First-principles data

We ran HSE06+D3(BJ) on SnH3BCl5NSi [P21/m] and found that its mean electron mass is 2.20 electron masses.
Experiment gives unstrained MnCo2Si (full-Heusler, Fm-3m) a band gap of 0 eV (metallic, no gap). We ran HSE on Heusler MnCo$_2$Si (-1% biaxial strain parallel to (111)) and found that its calculated band gap is 0.00 eV.
We ran DFT-LDA on In$_4$SnTe$_4$ [Pa-3, cubic] and found that its hole mass (harmonic mean over directions) is 0.225 m_e, its shear modulus (Hill average) is 5.28 GPa, its Young's modulus (Hill average) is 14.77 GPa, its elastic constant C11 is 24.75 GPa and its elastic constant C12 is 24.22 GPa.
We ran GGA-PBEsol on TiCoNiCu [Pmmm, orthorhombic] and found that its calculated band gap is 0.00 eV.
We ran r²SCAN on Ta$_2$CrGe$_3$C$_6$ [P3m1, trigonal] (using the Ta$_2$TiGe$_3$C$_6$ cell parameters) and found that its bulk modulus is 166 GPa.
When Ru$_3$AgCo$_3$ [R3m, rhombohedral] is calculated with PET-OMat-S (machine-learned potential), the lowest optical phonon at the zone centre (negative if imaginary) is 50.23 cm⁻¹.
We ran GLLB-SC on NaMg$_2$AlSeS$_3$ [Cm, monoclinic] (+2% equibiaxial strain in (010), other strain components zero) and found that its calculated smallest direct gap is 5.718 eV.
When TaTi$_3$Bi$_2$P$_2$ [P3m1, trigonal] is calculated with HSE12s, the density of states within about 0.2 eV of the Fermi level is 0.336 states/eV per atom.
When ScTaS$_4$ [P2/m, monoclinic] is calculated with LDA (VWN), the density of states within about 0.2 eV of the Fermi level is 0.091 states/eV per atom.
We ran SevenNet-l3i5 (machine-learned potential) on Ga$_4$AlN$_2$As$_3$ [R3m, rhombohedral] and found that its shear modulus (Hill average) is 27.42 GPa, its Young's modulus (Hill average) is 73.36 GPa, its elastic constant C11 is 104.2 GPa, its elastic constant C12 is 58.49 GPa, its elastic constant C13 is 50.46 GPa and its elastic constant C33 is 158.6 GPa.
When Ni2AgS4 [P2/m] (at 3 GPa) is calculated with r²SCAN, the volume is 16.5 Å³ per atom.
We ran GGA-PBEsol on Hf3TiPt6 [Amm2] (+1% biaxial strain in the (001) plane, other dimensions held) and found that its density of states within about 0.2 eV of the Fermi level is 0.507 states/eV per atom, its energy relative to the unstrained cell is 4.725 meV/atom and its mean in-plane stress, positive in tension is 4.561 GPa.
We ran HSE on Ba3Sr2CaPd3Ag3 [C2] (+2% biaxial strain in the (100) plane) and found that its volume is 32.3 Å³ per atom.
When Sc2S3 [Fddd] is calculated with HSE, the volume is 21.3 Å³ per atom.
We ran MACE-MPA-0+D3(BJ) (machine-learned potential) on Cs$_2$Cu$_2$HfSe$_4$ [P2, monoclinic] (C222 configuration, 100% heteroatomic pairs) and found that its volume is 28.1 Å³ per atom.
We ran DFT-LDA on TaW$_2$B$_4$ [Immm, orthorhombic] (+2.25% shear deformation between [100] and [010]) and found that its density of states within about 0.2 eV of the Fermi level is 0.299 states/eV per atom, its energy relative to the unstrained cell is 4.202 meV/atom and its shear stress is 6.262 GPa.
We ran HSE on GaVO$_4$ [I4$_1$/amd, tetragonal] and found that its calculated band gap is 4.66 eV.
We ran GGA-PBEsol on CoPtAgCu [Pmm2, orthorhombic] and found that its density of states within about 0.2 eV of the Fermi level is 1.015 states/eV per atom, its mean Fermi velocity is 2.845 10⁵ m/s, its spin polarisation near the Fermi level is -60.10 %, its shear modulus (Hill average) is 53.54 GPa, its Young's modulus (Hill average) is 146.4 GPa and its largest spin moment on one atom is 1.747 μB.
When ScBr$_2$I [C2/m, monoclinic] is calculated with HSE06+D3, the mean electron mass is 1.24 electron masses.
Experimentally, unstrained S (Fddd) has a band gap of 2.6 eV (300 K). We ran mBJ on S [P21/c] (-3.6% uniaxial strain along [001]) (remark: doubtful: the k-points may have missed a band edge, or a crossing of bands) and found that its calculated band gap is 3.29 eV.
We ran WC on Fe$_3$Pt$_2$Pd [P4/mmm, tetragonal] (spiral magnetic structure, 120° turn angle) and found that its density of states within about 0.4 eV of the Fermi level is 1.357 states/eV per atom, its largest spin moment on one atom is 2.836 μB and its energy relative to the parallel start is 196.8 meV per Fe atom.
When InNbO$_4$ [P-1, triclinic] is calculated with HSE, the energy relative to the P2/c order is 73.82 meV/atom.
When TiTaNiCu2 [P4/nmm] (-1.2% biaxial strain in the (110) plane) is calculated with EAM (force field) (remark: doubtful: it relaxed to a cell whose proportions differ from the given one's by over 8%), the energy relative to the unstrained cell is 3.149 meV/atom and the mean in-plane stress, positive in tension is -3.068 GPa.
When TaRuAgO6 [P312] is calculated with r²SCAN, the lattice constant a is 5.189 Å, the lattice constant c is 4.726 Å, the density is 7.323 g/cm³ and the mean distance to the nearest neighbour is 1.988 Å.
When Cu$_2$CrGeSe$_4$ [I-42m, tetragonal] (-3% biaxial strain parallel to (001)) is calculated with CHGNet 0.3.0 (machine-learned potential), the energy relative to the unstrained cell is 3.119 meV/atom and the mean in-plane stress, positive in tension is -0.754 GPa.
We ran HSE06+D3 on ZrSn$_2$S$_2$Se$_4$ [Cm, monoclinic] (under 4 GPa pressure) and found that its calculated band gap is 0.75 eV.
When In$_5$AsAlP$_7$ [R3m, rhombohedral] (-3% equibiaxial strain in (0001), other strain components zero) is calculated with PET-OMat-S (machine-learned potential), the energy relative to the unstrained cell is 22.55 meV/atom and the mean in-plane stress, positive in tension is -5.098 GPa.
When Hf3ZrIn2C2 [P-3m1] (P-3m1 order with 0% unlike pairs) is calculated with GGA-PBEsol, the density of states within about 0.4 eV of the Fermi level is 0.302 states/eV per atom and the energy relative to the P3m1 order is 0.830 meV/atom.
When Sr$_2$TiNbO$_6$ [C2/m, monoclinic] is calculated with SOGGA, the calculated band gap is 0.00 eV.
In the lab, Ta2Ge (phase not stated) shows a band gap of 0 eV (a metal, no gap). When Ta$_2$Ge [I4/mcm, tetragonal] is calculated with DFT-LDA, the calculated band gap is 0.00 eV.
When C$_4$H$_{12}$F$_4$O$_2$Se$_2$Sn$_2$ [P-1, triclinic] is calculated with r2SCAN+D3(BJ) (remark: without LO-TO splitting), the top optical phonon is 3174 cm⁻¹.
When Hg$_2$ZnSTe$_2$ [I-4m2, tetragonal] is calculated with GGA-PBEsol, the elastic constant C44 is 22.63 GPa, the Poisson's ratio (Hill average) is 0.349, the longitudinal speed of sound in a polycrystal is 3.171 km/s, the transverse speed of sound in a polycrystal is 1.528 km/s and the elastic Debye temperature is 166.1 K.